Computed values

According to HSE, F6 Ni1 Sr2 in P-3m1, trigonal has an arithmetic mean of the Voigt and Reuss shear moduli of 36.59 GPa, a Young's modulus (Voigt–Reuss–Hill average) of 95.89 GPa, an elastic stiffness coefficient c11 of 130.6 GPa, an elastic stiffness coefficient c12 of 50.23 GPa, an elastic stiffness coefficient c13 of 65.84 GPa and an elastic stiffness coefficient c33 of 135.2 GPa.
At the rVV10 level, a sheet of Re2 S1 Se1 Te2 in P-1, triclinic (3-layer slab) shows an E_vac − E_VBM of 5.01 eV.
According to GGA-PBEsol, Na2 S4 Sn1 Zn1 in I-42m, tetragonal has a formation energy per atom of -0.79 eV atom⁻¹.
According to rVV10, a sheet of Br2 Nb1 Se2 in C2/m, monoclinic (1-layer-thick film) has a conduction band minimum below the vacuum level of 4.35 eV.
At the r²SCAN level, a neutral Ca-on-Ba antisite defect in Ba4 Ca5 Sr4 in P-1, triclinic (26-atom host supercell) shows an avg. 1NN radial relaxation around the defect (+ outward, − inward) of -0.081 Å and a maximum displacement of a host atom from its unrelaxed position of 0.123 Å.
According to r2SCAN+SOC, a neutral Hg interstitial in CdHg2Zn3Te6 in Cm (36-atom cell, from the pure elements) (remark: doubtful: it includes the strain energy of another functional's geometry) has a ΔEf of 1.62 eV.
At the r2SCAN+rVV10 level, a neutral K vacancy in Cr1 F6 K2 Na1 in Fm-3m, cubic (30-atom host supercell) shows a total spin magnetic moment of the cell of 8 μB and a largest local magnetic moment (spin contribution) of 2.435 μB.
At the r²SCAN level, a (11-20)-oriented F6 K1 Rh1 surface in R-3m, rhombohedral (11.3 Å thick layer) (remark: doubtful: the smearing may have much effect on the result) shows a conduction band minimum below the vacuum level of 8.07 eV.
According to GGA-PBEsol, a W atom occupying a Ti lattice site (site 1 of 2) in hexagonal barium titanate in P6_3/mmc, hexagonal (1 out of 6) has a substitutional energy of 3.32 eV.
At the SG4 level, Ca5 S1 Se3 Sr1 Te2 in Cm, monoclinic shows an average volume per atom of 27.6 Å3/atom.
At the DSH level, an In atom occupying a Fe lattice site (site 1 of 2) in Fe2 K2 O5 Rb4 in Cm, monoclinic (1 out of 4) shows a calculated occupied-unoccupied gap of 1.093 eV, a total spin magnetic moment of the cell of 3 μB and a largest local magnetic moment (spin contribution) of 3.787 μB.
According to HSE, Hf1 Mo1 Ni1 Ti1 in P4mm, tetragonal has a mean density of states in a window of roughly ±0.2 eV centred on EF of 0.624 states/eV per atom and a ⟨vF⟩ of 4.528 10⁵ m/s.